Ga3AlN4 (space group Pm) | ensemble Monte Carlo (on r2SCAN's valleys corrected by HSE06) | electron velocity roll-off from the peak field E<sub>p</sub> to 2E_p: 34 % | electron v<sub>d</sub>,max: 2.98 10⁷ cm/s | applied field needed to bring electrons to 90% of their highest drift velocity: 170 kV/cm | electron drift mobility in the field direction from Monte Carlo simulation: 1600 cm2/V·s | threshold field E<sub>th</sub> for peak electron velocity: 240 kV/cm | average energy per electron in an electric field of 300 kV/cm: 0.867 eV
kesterite Ag2ZnGeS4 (space group I-4) | ensemble Monte Carlo (on r2SCAN's valleys corrected by HSE06) | electron velocity roll-off from the peak field E<sub>p</sub> to 2E_p: 27 % | electron v<sub>d</sub>,max: 1.66 10⁷ cm/s | applied field needed to bring electrons to 90% of their highest drift velocity: 37 kV/cm | electron drift mobility in the field direction from Monte Carlo simulation: 590 cm2/V·s | threshold field E<sub>th</sub> for peak electron velocity: 51 kV/cm | average energy per electron in an electric field of 100 kV/cm: 0.490 eV
Ag<sub>2</sub>CdSSe<sub>3</sub>Si (space group Cm) | ensemble Monte Carlo (on r2SCAN's valleys corrected by HSE06) (remark: with imaginary phonons left out) | electron velocity roll-off from the peak field E<sub>p</sub> to 2E_p: 29 % | electron v<sub>d</sub>,max: 1.664 10⁷ cm/s | applied field needed to bring electrons to 90% of their highest drift velocity: 25 kV/cm | electron drift mobility in the field direction from Monte Carlo simulation: 700 cm2/V·s | threshold field E<sub>th</sub> for peak electron velocity: 34 kV/cm | average energy per electron in an electric field of 100 kV/cm: 0.810 eV
Cu2CdSiSe4 (space group I-42m) | ensemble Monte Carlo (on r2SCAN's valleys corrected by HSE06) | electron velocity roll-off from the peak field E<sub>p</sub> to 2E_p: 25 % | electron v<sub>d</sub>,max: 1.61 10⁷ cm/s | applied field needed to bring electrons to 90% of their highest drift velocity: 13 kV/cm | electron drift mobility in the field direction from Monte Carlo simulation: 1300 cm2/V·s | threshold field E<sub>th</sub> for peak electron velocity: 18 kV/cm | average energy per electron in an electric field of 100 kV/cm: 0.793 eV
3C-GaP | ensemble Monte Carlo (on r2SCAN's valleys corrected by HSE06) | electron velocity roll-off from the peak field E<sub>p</sub> to 2E_p: 13 % | electron v<sub>d</sub>,max: 0.91 10⁷ cm/s | applied field needed to bring electrons to 90% of their highest drift velocity: 72 kV/cm | electron drift mobility in the field direction from Monte Carlo simulation: 250 cm2/V·s | average energy per electron in an electric field of 100 kV/cm: 0.139 eV | electron ⟨v⟩ over the first 50 nm travelled at F = 100 kV/cm: 0.94 10⁷ cm/s
GaN<sub>3</sub>Sr<sub>3</sub> (space group P6<sub>3</sub>/m) | ensemble Monte Carlo (on r2SCAN's valleys corrected by HSE06) | electron velocity roll-off from the peak field E<sub>p</sub> to 2E_p: 38 % | electron v<sub>d</sub>,max: 2.23 10⁷ cm/s | applied field needed to bring electrons to 90% of their highest drift velocity: 110 kV/cm | electron drift mobility in the field direction from Monte Carlo simulation: 400 cm2/V·s | threshold field E<sub>th</sub> for peak electron velocity: 150 kV/cm | average energy per electron in an electric field of 300 kV/cm: 0.858 eV
defect chalcopyrite Al<sub>2</sub>HgS<sub>4</sub> | ensemble Monte Carlo (on r2SCAN's valleys corrected by HSE06) | electron velocity roll-off from the peak field E<sub>p</sub> to 2E_p: 22 % | electron v<sub>d</sub>,max: 1.50 10⁷ cm/s | applied field needed to bring electrons to 90% of their highest drift velocity: 99 kV/cm | electron drift mobility in the field direction from Monte Carlo simulation: 180 cm2/V·s | threshold field E<sub>th</sub> for peak electron velocity: 140 kV/cm | average energy per electron in an electric field of 20 kV/cm: 0.044 eV
CaGa<sub>2</sub>P<sub>2</sub> (space group P6<sub>3</sub>/mmc) | ensemble Monte Carlo (on r2SCAN's valleys corrected by HSE06) | electron velocity roll-off from the peak field E<sub>p</sub> to 2E_p: 13 % | electron v<sub>d</sub>,max: 1.11 10⁷ cm/s | applied field needed to bring electrons to 90% of their highest drift velocity: 66 kV/cm | electron drift mobility in the field direction from Monte Carlo simulation: 290 cm2/V·s | average energy per electron in an electric field of 100 kV/cm: 0.125 eV | electron ⟨v⟩ over the first 50 nm travelled at F = 100 kV/cm: 1.14 10⁷ cm/s
CaHg<sub>2</sub>SSe<sub>2</sub> (space group Cmc2<sub>1</sub>) | ensemble Monte Carlo (on r2SCAN's valleys corrected by HSE06) | electron velocity roll-off from the peak field E<sub>p</sub> to 2E_p: 36 % | electron v<sub>d</sub>,max: 1.12 10⁷ cm/s | applied field needed to bring electrons to 90% of their highest drift velocity: 42 kV/cm | electron drift mobility in the field direction from Monte Carlo simulation: 250 cm2/V·s | threshold field E<sub>th</sub> for peak electron velocity: 55 kV/cm | average energy per electron in an electric field of 100 kV/cm: 0.564 eV
Ag<sub>2</sub>GeS<sub>2</sub>Se (space group Cmc2<sub>1</sub>) | ensemble Monte Carlo (on r2SCAN's valleys corrected by HSE06) | electron velocity roll-off from the peak field E<sub>p</sub> to 2E_p: 28 % | electron v<sub>d</sub>,max: 1.54 10⁷ cm/s | applied field needed to bring electrons to 90% of their highest drift velocity: 19 kV/cm | electron drift mobility in the field direction from Monte Carlo simulation: 1000 cm2/V·s | threshold field E<sub>th</sub> for peak electron velocity: 28 kV/cm | average energy per electron in an electric field of 100 kV/cm: 0.562 eV
Zn2TeSe (space group P-4m2) | ensemble Monte Carlo (on r2SCAN's valleys corrected by HSE06) | electron velocity roll-off from the peak field E<sub>p</sub> to 2E_p: 26 % | electron v<sub>d</sub>,max: 1.52 10⁷ cm/s | applied field needed to bring electrons to 90% of their highest drift velocity: 18 kV/cm | electron drift mobility in the field direction from Monte Carlo simulation: 940 cm2/V·s | threshold field E<sub>th</sub> for peak electron velocity: 24 kV/cm | average energy per electron in an electric field of 100 kV/cm: 0.964 eV
CdMgSe<sub>4</sub>Zn<sub>2</sub> (space group I-42m) | ensemble Monte Carlo (on r2SCAN's valleys corrected by HSE06) | electron velocity roll-off from the peak field E<sub>p</sub> to 2E_p: 31 % | electron v<sub>d</sub>,max: 1.80 10⁷ cm/s | applied field needed to bring electrons to 90% of their highest drift velocity: 31 kV/cm | electron drift mobility in the field direction from Monte Carlo simulation: 620 cm2/V·s | threshold field E<sub>th</sub> for peak electron velocity: 40 kV/cm | average energy per electron in an electric field of 100 kV/cm: 1.087 eV
Cd<sub>2</sub>MgTe<sub>3</sub> (space group Cc) | ensemble Monte Carlo (on r2SCAN's valleys corrected by HSE06) | electron velocity roll-off from the peak field E<sub>p</sub> to 2E_p: 33 % | electron v<sub>d</sub>,max: 1.44 10⁷ cm/s | applied field needed to bring electrons to 90% of their highest drift velocity: 18 kV/cm | electron drift mobility in the field direction from Monte Carlo simulation: 760 cm2/V·s | average energy per electron in an electric field of 100 kV/cm: 0.918 eV | electron ⟨v⟩ over the first 50 nm travelled at F = 100 kV/cm: 3.27 10⁷ cm/s
BeHgS<sub>2</sub> (space group I-42d) | ensemble Monte Carlo (on r2SCAN's valleys corrected by HSE06) | electron velocity roll-off from the peak field E<sub>p</sub> to 2E_p: 29 % | electron v<sub>d</sub>,max: 1.56 10⁷ cm/s | applied field needed to bring electrons to 90% of their highest drift velocity: 82 kV/cm | electron drift mobility in the field direction from Monte Carlo simulation: 220 cm2/V·s | threshold field E<sub>th</sub> for peak electron velocity: 110 kV/cm | average energy per electron in an electric field of 100 kV/cm: 0.219 eV
GeInO<sub>3</sub> (space group P-31m) | ensemble Monte Carlo (on r2SCAN's valleys corrected by HSE06) | electron velocity roll-off from the peak field E<sub>p</sub> to 2E_p: 36 % | electron v<sub>d</sub>,max: 2.76 10⁷ cm/s | applied field needed to bring electrons to 90% of their highest drift velocity: 220 kV/cm | electron drift mobility in the field direction from Monte Carlo simulation: 340 cm2/V·s | threshold field E<sub>th</sub> for peak electron velocity: 310 kV/cm | average energy per electron in an electric field of 100 kV/cm: 0.068 eV
CaTe<sub>3</sub>Zn<sub>2</sub> (space group Cc) | ensemble Monte Carlo (on r2SCAN's valleys corrected by HSE06) | electron velocity roll-off from the peak field E<sub>p</sub> to 2E_p: 30 % | electron v<sub>d</sub>,max: 1.17 10⁷ cm/s | applied field needed to bring electrons to 90% of their highest drift velocity: 24 kV/cm | electron drift mobility in the field direction from Monte Carlo simulation: 550 cm2/V·s | threshold field E<sub>th</sub> for peak electron velocity: 32 kV/cm | average energy per electron in an electric field of 100 kV/cm: 0.457 eV